Q: What does r²SCAN give for the point defect Ni_Pd in InPdCoHf (F-43m, cubic) (substituted fraction x = 1/8) (remark: doubtful: the average over energy may be far from the value at the Fermi level itself, and can even change the other way)?
A: The spin polarisation near the Fermi level is 3.44 %.

Q: What does N12 give for the (100) surface of TlHfSe2Cl (P21/m) (8.2 Å film)?
A: The ionization potential (IP) is 5.2 eV.

Q: What does GGA-PBEsol give for Fe3Co2Ni2 (R3m)?
A: The electronic DOS in a window of about ±0.4 eV centered on the Fermi energy is 1.333 states/eV per atom, the spin polarisation near the Fermi level is -31.54 % and the highest spin magnetic moment among all atomic sites is 2.397 μB.

Task: estimate the GGA-PBEsol result for InCu2IrSc4 (C2/m, monoclinic).
Answer: calculated E_gap 0.0 eV

Task: estimate the r²SCAN result for Eu2PBr (R-3m, rhombohedral).
Answer: magnetic moment per atom 3.5 μB per atom

Task: estimate the GGA-PBEsol result for a neutral Pt vacancy (site 4 of 4) in Y3Pt8Cu (P1) (36-atom cell).
Answer: mean outward displacement of first-shell atoms from the defect site -0.056 angstrom and maximum host-atom displacement 0.254 angstrom

Q: What does GGA-PBEsol give for a (1 0 1) slab of In2FeS4 (I-42m, tetragonal) (film 9.9 angstroms in thickness)?
A: The E_surf is 0.5 J/m^2.

Task: estimate the GGA-PBEsol result for a neutral Mo vacancy in TaNbWMo (F-43m) (32-atom cell).
Answer: electronic DOS in a window of about ±0.4 eV centered on the Fermi energy 0.748 states/eV per atom

Q: What does r²SCAN give for a (11-20) slab of Cu2NiCo3 (P-6m2, hexagonal) (film 7.4 angstroms in thickness)?
A: The electronic DOS in a window of about ±0.2 eV centered on the Fermi energy is 0.746 states/eV per atom, the spin polarisation near the Fermi level is -59.65 % and the highest spin magnetic moment among all atomic sites is 2.101 μB.

Q: What does GGA-PBEsol give for KRhSe2 (P-3m1)?
A: The Debye temperature ΘD from the average sound velocity is 277.7 K.

Task: estimate the HSE06+D3 result for an ultrathin sheet of ReMoTaSe6 (Cm, monoclinic) (3 ML).
Answer: energy of cleavage 0.4 J/m^2

Task: estimate the GGA-PBEsol result for AlAuNiZr (P-3m1, trigonal).
Answer: electronic DOS in a window of about ±0.2 eV centered on the Fermi energy 0.496 states/eV per atom

Task: estimate the BLYP result for the neutral point defect V_S (site 1 of 2) in AgLa5S8 (I-4, tetragonal) (supercell size: 28 atoms, reference: pure elements) (remark: doubtful: it includes the strain energy of another functional's geometry).
Answer: formation enthalpy 2.1 eV

Q: What does AM05 give for the neutral point defect V_O in Lu5Ge3O (P63/mcm, hexagonal) (supercell size: 36 atoms, reference: pure elements) (remark: doubtful: it includes the strain energy of another functional's geometry)?
A: The formation enthalpy is 5.9 eV.

Task: estimate the rVV10 result for Hf2Te3Se3 (Pm) (remark: doubtful).
Answer: electronic DOS in a window of about ±0.4 eV centered on the Fermi energy 0.253 states/eV per atom

Q: What does AM05 give for the point defect W_Cr (site 1 of 2) in Cr3C2 (Cmcm, orthorhombic) (substituted fraction x = 1/18)?
A: The electronic DOS in a window of about ±0.4 eV centered on the Fermi energy is 0.748 states/eV per atom.

Task: estimate the r²SCAN result for Hf substituting for Sc in Sc2C (P-3m1) (1 in 18).
Answer: electronic DOS in a window of about ±0.4 eV centered on the Fermi energy 0.749 states/eV per atom

Q: What does GGA-PBEsol give for a neutral Si vacancy (site 6 of 7) in Ti3VGeSi7 (P2) (36-atom cell)?
A: The electronic DOS in a window of about ±0.4 eV centered on the Fermi energy is 0.434 states/eV per atom.

Q: What does r2SCAN+SOC give for the (110) surface of NbMoN (P4/nmm) (8.7 Å film)?
A: The electronic DOS in a window of about ±0.2 eV centered on the Fermi energy is 0.434 states/eV per atom.

Task: estimate the GAM result for a neutral In-on-As antisite (next to 4 Ga and 2 In) in In4Ga3As2Sb5 (P1) (28-atom cell, from the pure elements) (remark: doubtful: it includes the strain energy of another functional's geometry).
Answer: formation enthalpy 0.5 eV

Q: What does HSEsol give for a (1 0 0) slab of AlPt2ScCa (I-4m2, tetragonal) (film 10.4 angstroms in thickness)?
A: The electronic DOS in a window of about ±0.2 eV centered on the Fermi energy is 0.426 states/eV per atom.

Task: estimate the r²SCAN result for a (1 0 1) slab of AlCr4Nb5 (P4/mmm, tetragonal) (film 12.2 angstroms in thickness).
Answer: ⟨dNN⟩ 2.642 angstrom, vertical distance between the film's topmost and bottommost nuclei 11.57 angstrom and shortest interatomic distance 2.517 angstrom

Q: What does HSE give for M-NbGdO4?
A: The magnetic moment per atom is 1.2 μB per atom.

Task: estimate the HLE17 result for a neutral B interstitial in TiNi2CuAl2 (Amm2) (24-atom cell).
Answer: electronic DOS in a window of about ±0.4 eV centered on the Fermi energy 0.664 states/eV per atom